First-principles data

Ge1 Ni1 O3 in R-3, (11-20) facet, film 9.9 angstroms in thickness by r2SCAN+rVV10 -> conduction band minimum below the vacuum level 5.23 eV
ZrTi2TaN4 in P2/m, Pb substituting for Zr, 1 in 4 by r2SCAN meta-GGA -> a 5.390 Å, lattice constant b 3.109 Å, lattice parameter c 5.416 Å, average distance from the impurity site to the 6 nearest atoms 2.390 Å, relative variation of the volume per atom 2.876 %
O4 Y2 Zn1 in C2/m by HSE06 hybrid DFT -> calculated widest DOS gap near the Fermi level E_F 4.660 eV, calculated E_LUMO − E_HOMO 4.660 eV
Au2 In3 Pt1 Sc3 in P31m, Cd substitutional on Au (Cd_Au), substitution level 1/6 by HISS -> average DOS within approximately ±0.4 eV of the Fermi level 0.270 states/eV per atom
PdMoP2 in P63/mmc, neutral P-on-Pd antisite, 32-atom cell, from the pure elements by SevenNet-0 (machine-learned potential) -> E_form 0.87 eV
S1 Se9 Sn3 Ti2 in Cm, isolated sheet, 2-layer-thick film by HSE06+D3(BJ) (remark: doubtful) -> vacuum work function 6.08 eV
Al2 As6 B1 Ga3 in P3m1, neutral B-on-Ga antisite defect (B_Ga) (site 1 of 3), vs. pure elements, 48 atoms/cell by SevenNet-0+D3(BJ) (machine-learned potential) -> E_form 1.29 eV
Al3 La1 Ni2 in P6/mmm, Y substitutional on La (Y_La), substitution level 1/9 by r2SCAN meta-GGA -> a 5.364 Å, lattice parameter c 4.023 Å, average distance from the impurity site to the 18 nearest atoms 3.220 Å, relative variation of the volume per atom -0.698 %
Mg3Y3PdCu2 in P-62m, (10-10) surface, 19.2 Å film by r2SCAN meta-GGA -> vacuum work function 3.15 eV
La4Ni3O8 in I4/mmm, Li substituting for Ni (site 1 of 2), 1 in 6 by vdW-DF -> average DOS within approximately ±0.4 eV of the Fermi level 0.176 states/eV per atom, spin polarization near E_F -25.68 %, net spin magnetic moment per cell 1.702 μ_B, maximum site-projected spin moment 0.410 μ_B
Ag2 Ge1 Mg1 Se4 in C2 by PET-MAD-S 1.6 (machine-learned potential) -> atomic volume 25.8 Å³/atom
Hf3MnIr2 in P4/mmm, (110) surface, 4.6 Å film by r2SCAN meta-GGA -> net magnetization 0.47 μB per atom
Fr2Ga3 in Fmmm, Sn substituting for Ga (5-fold site), 1 in 18 by DFT (PBEsol) -> substitution energy 0.19 eV
ordered In0.5Al0.5As0.5Sb0.5 in Pmmn, (100) facet, film 7.5 angstroms in thickness by DFT-LDA -> vacuum work function 4.38 eV
SnSi2 in P2/m by DFT (PBEsol) -> calculated E_LUMO − E_HOMO 0.000 eV
Al4 Ni1 Zn1 in I41/amd by HSE06 hybrid DFT (remark: doubtful: it includes the strain energy of another functional's geometry) -> ΔH_f -0.25 eV atom⁻¹